Computed values

NpSn3 (No. 221), +4.5% biaxial strain in the (001) plane, other dimensions held by GGA-PBEsol => net magnetic moment 0.0 μB/atom
Sr4Pd8Bi3Sb (Fmm2) by HSEsol => computed band gap 0.0 eV